DFT results

- LiNbO3-type zinc metastannate, substitutional silver impurity at the tin site, 1 out of 8: DFT (r2SCAN) unit-cell edge length a 5.271 Å, unit-cell parameter c 14.02 Å, average distance from the dopant site to its 6 nearest neighbors 2.110 Å, ΔV$_{atom}$/V$_{atom}$ 0.036 %
- Pb$_4$S$_3$Se (P$\bar{1}$, no. 2): DFT (r2SCAN) unit-cell edge length a 4.259 Å, unit-cell parameter b 9.526 Å, unit-cell parameter c 11.27 Å
- Mg$_2$SSe (I$\bar{4}$2d, no. 122), substitutional iodine impurity at the sulfur site, x_I = 6.25%: DFT (r2SCAN) unit-cell edge length a 5.830 Å, unit-cell parameter c 11.65 Å, average distance from the dopant site to its 4 nearest neighbors 2.884 Å, ΔV$_{atom}$/V$_{atom}$ 1.368 %
- In$_6$P$_2$As$_3$Sb (Pmm2, no. 25), substitutional sulfur impurity at the arsenic site (site 1 of 2), 1 out of 6: DFT (r2SCAN) unit-cell edge length a 4.326 Å, unit-cell parameter b 13.05 Å, unit-cell parameter c 6.106 Å, average distance from the dopant site to its 4 nearest neighbors 2.673 Å, ΔV$_{atom}$/V$_{atom}$ 0.435 %
- Ti$_6$NO$_2$ (P$\bar{3}$1m, no. 162): DFT (r2SCAN) unit-cell edge length a 5.138 Å, unit-cell parameter c 4.768 Å, crystallographic density D$_x$ 5.077 g/cm³, mean nearest-neighbour (NN) spacing 2.071 Å, shortest interatomic distance 2.060 Å
- Sc$_3$Ir$_2$CoSn$_3$ (P$\bar{6}$2m, no. 189), substitutional zirconium impurity at the scandium site, 1 out of 9: DFT (r2SCAN) unit-cell edge length a 7.567 Å, unit-cell parameter c 3.278 Å, average distance from the dopant site to its 13 nearest neighbors 3.031 Å, ΔV$_{atom}$/V$_{atom}$ 0.149 %
- Au$_5$Cu$_4$ (I4/mmm, no. 139): DFT (PBEsol) unit-cell edge length a 8.450 Å, unit-cell parameter c 3.683 Å, crystallographic density D$_x$ 15.65 g/cm³, mean nearest-neighbour (NN) spacing 2.668 Å, average bond length from Cu to its 12 closest atoms 2.732 Å
- α-molybdenum trioxide (Pnma, no. 62), substitutional iron impurity at the molybdenum site, x_Fe = 12.5%: r2SCAN+rVV10 unit-cell edge length a 13.63 Å, unit-cell parameter b 3.659 Å, unit-cell parameter c 3.910 Å, average distance from the dopant site to its 4 nearest neighbors 1.772 Å, ΔV$_{atom}$/V$_{atom}$ -1.426 %
- Hf$_3$Zr$_2$VN$_6$ (P4mm, no. 99): DFT (r2SCAN) (remark: not the ground state) unit-cell edge length a 3.195 Å, unit-cell parameter c 13.53 Å
- CoNi2Cu (P4/mmm): DFT (PBEsol) unit-cell edge length a 2.469 Å, unit-cell parameter c 6.956 Å, crystallographic density D$_x$ 9.395 g/cm³, mean nearest-neighbour (NN) spacing 2.439 Å, shortest interatomic distance 2.429 Å
- Dion–Jacobson phase CsSr$_2$Nb$_3$O$_{10}$, substitutional molybdenum impurity at the niobium site (6-fold site), 1 out of 6: DFT (r2SCAN) unit-cell edge length a 3.933 Å, unit-cell parameter c 15.39 Å, average distance from the dopant site to its 6 nearest neighbors 1.926 Å, ΔV$_{atom}$/V$_{atom}$ -0.676 %
- SnSi$_8$C (R3m, no. 160): DFT (PBEsol) unit-cell edge length a 3.762 Å, unit-cell parameter c 46.99 Å, crystallographic density D$_x$ 3.074 g/cm³, mean nearest-neighbour (NN) spacing 2.246 Å, shortest interatomic distance 1.907 Å
- Mg2YAg (Cmcm), Hf substituting for Y, 1 in 8: DFT (r2SCAN) unit-cell edge length a 4.072 Å, unit-cell parameter b 10.75 Å, unit-cell parameter c 8.406 Å, average distance from the dopant site to its 13 nearest neighbors 3.279 Å, ΔV$_{atom}$/V$_{atom}$ -1.427 %
- Mg2SeTe (P4/mmm), Sb substituting for Te, 1 in 8: DFT (r2SCAN) unit-cell edge length a 4.059 Å, unit-cell parameter c 5.717 Å, average distance from the dopant site to its 6 nearest neighbors 2.840 Å, ΔV$_{atom}$/V$_{atom}$ 0.049 %
- hexagonal zinc metatitanate, substitutional vanadium impurity at the zinc site, 1 out of 14: DFT (r2SCAN) unit-cell edge length a 5.073 Å, unit-cell parameter c 13.87 Å, average distance from the dopant site to its 6 nearest neighbors 2.085 Å, ΔV$_{atom}$/V$_{atom}$ 0.052 %
- MoVSe$_2$Te$_2$ (P$\bar{6}$m2, no. 187), substitutional tantalum impurity at the vanadium site, 1 out of 4: r2SCAN+D3(BJ) unit-cell edge length a 3.462 Å, unit-cell parameter c 13.44 Å, average distance from the dopant site to its 6 nearest neighbors 2.580 Å, ΔV$_{atom}$/V$_{atom}$ 1.872 %
- MnGa$_5$ (I4/mcm, no. 140), substitutional zinc impurity at the gallium site (9-fold site), 1 out of 20: DFT (r2SCAN) unit-cell edge length a 6.420 Å, unit-cell parameter c 9.748 Å, average distance from the dopant site to its 9 nearest neighbors 2.748 Å, ΔV$_{atom}$/V$_{atom}$ -0.018 %
- zinc-blende AlAs (F-43m), Sn substituting for Al, 6.25% Sn: DFT (r2SCAN) unit-cell edge length a 5.710 Å, average distance from the dopant site to its 4 nearest neighbors 2.672 Å, ΔV$_{atom}$/V$_{atom}$ 1.796 %
- Y$_4$Sb$_3$ (I$\bar{4}$3d, no. 220), substitutional bismuth impurity at the antimony site, 1 out of 12: DFT (r2SCAN) unit-cell edge length a 9.218 Å, average distance from the dopant site to its 8 nearest neighbors 3.233 Å, ΔV$_{atom}$/V$_{atom}$ 0.490 %
- LaPd$_4$Zn$_8$ (C2/m, no. 12), substitutional gallium impurity at the zinc site (14-fold site), 1 out of 16: DFT (r2SCAN) unit-cell edge length a 10.33 Å, unit-cell parameter b 8.791 Å, unit-cell parameter c 5.430 Å, average distance from the dopant site to its 14 nearest neighbors 2.954 Å, ΔV$_{atom}$/V$_{atom}$ 0.107 %
- ScMoCr$_4$ (F$\bar{4}$3m, no. 216), substitutional cobalt impurity at the chromium site, x_Co = 25%: DFT (r2SCAN) unit-cell edge length a 6.840 Å, average distance from the dopant site to its 6 nearest neighbors 2.470 Å, ΔV$_{atom}$/V$_{atom}$ -2.382 %
- rhombohedral antimony (R$\bar{3}$m, no. 166): DFT (PBEsol) unit-cell edge length a 4.319 Å, unit-cell parameter c 11.06 Å [measured: a = 4.31, c = 11.279 Å (arsenic structure, 299 K, X-ray diffraction)]
- TiCu5 (F-43m): DFT (r2SCAN) unit-cell edge length a 6.701 Å
- YCo4Al (P-6m2), Ni substituting for Co (6-fold site), 1 in 24: DFT (r2SCAN) unit-cell edge length a 5.030 Å, unit-cell parameter c 3.903 Å, average distance from the dopant site to its 6 nearest neighbors 2.431 Å, ΔV$_{atom}$/V$_{atom}$ -0.076 %
- In$_2$SiSTe$_2$ (Fmm2, no. 42): DFT (PBEsol) (remark: doubtful: the k-mesh, or the interpolation on it, may be too coarse) unit-cell edge length a 5.869 Å, unit-cell parameter b 5.668 Å
- Ti$_3$MoGa$_2$ (P4/mmm, no. 123), substitutional aluminum impurity at the gallium site, 1 out of 8: DFT (r2SCAN) unit-cell edge length a 3.220 Å, unit-cell parameter c 9.127 Å, average distance from the dopant site to its 14 nearest neighbors 2.942 Å, ΔV$_{atom}$/V$_{atom}$ 0.260 %
- Cr2Ir2C (C2/m): DFT (PBEsol) unit-cell edge length a 4.704 Å, unit-cell parameter b 2.715 Å, unit-cell parameter c 8.875 Å, crystallographic density D$_x$ 14.90 g/cm³, mean nearest-neighbour (NN) spacing 2.197 Å, average bond length from Ir to its 12 closest atoms 2.708 Å
- Ac$_2$NOCl (P3m1, no. 156), substitutional bromine impurity at the chlorine site, 1 out of 9: hybrid DFT (HSE06) unit-cell edge length a 4.219 Å, unit-cell parameter c 7.625 Å, average distance from the dopant site to its 18 nearest neighbors 3.777 Å, ΔV$_{atom}$/V$_{atom}$ 0.647 %
- Cu$_2$HgSnS$_2$Te$_2$ (C2, no. 5), substitutional magnesium impurity at the copper site, 1 out of 8: DFT (r2SCAN) unit-cell edge length a 13.13 Å, unit-cell parameter b 5.949 Å, unit-cell parameter c 5.975 Å, average distance from the dopant site to its 2 nearest neighbors 2.450 Å, ΔV$_{atom}$/V$_{atom}$ 2.517 %
- Zr$_2$AsN (P4/mmm, no. 123): DFT (r2SCAN) unit-cell edge length a 3.596 Å, unit-cell parameter c 5.102 Å, crystallographic density D$_x$ 6.831 g/cm³, mean nearest-neighbour (NN) spacing 2.543 Å, shortest interatomic distance 2.543 Å
- AlB2-type NbB2 (P6/mmm), Pd substituting for Nb, 1 in 8: DFT (PBEsol) unit-cell edge length a 3.094 Å, unit-cell parameter c 3.336 Å, average distance from the dopant site to its 12 nearest neighbors 2.494 Å, ΔV$_{atom}$/V$_{atom}$ 1.230 %
- KAs$_2$ (C2/m, no. 12), substitutional barium impurity at the potassium site, 1 out of 12: DFT (r2SCAN) unit-cell edge length a 13.06 Å, unit-cell parameter b 3.726 Å, unit-cell parameter c 8.912 Å, average distance from the dopant site to its 10 nearest neighbors 3.550 Å, ΔV$_{atom}$/V$_{atom}$ 0.619 %